Simulation summary

According to HSE06+D3(BJ), NbS₂H [R3m] has a calculated smallest direct gap of 2.614 eV, a hole effective mass (harmonic mean over directions) of 1.054 m0, a Hill shear modulus of 50.71 GPa, a Hill Young's modulus E_H of 123.7 GPa, a stiffness matrix element C11 of 271.6 GPa and a stiffness matrix element C12 of 79.33 GPa.

At the DFT (r2SCAN) level, Sr₂MgPd₄Sb₃ [P-4m2] (+2.4% biaxial strain in the (100) plane) shows a c lattice constant of 11.08 angstrom, a ρ_calc of 7.010 g cm⁻³, a mean NN distance of 2.832 angstrom, a shortest Pd–neighbor distance in the first coordination shell of 2.666 angstrom, a longest Pd bond length in the first coordination shell of 2.746 angstrom and a strain component in the direction normal to (100) of -1.925 %.